Simulation summary

bare Cu(111), surface Cu atom (bonded to 9 Cu, and to Zr of the adsorbate; 0.3 Å below the adsorbate-free surface's top heavy atom) beside intact adsorbed ZrI4, coverage 1.14 per nm²
functional: r2SCAN+rVV10
smallest bonded Cu–Cu distance: 2.36 Å
longest Cu–Cu bond: 2.54 Å
copper–zirconium bond distance to the adsorbate: 2.40 Å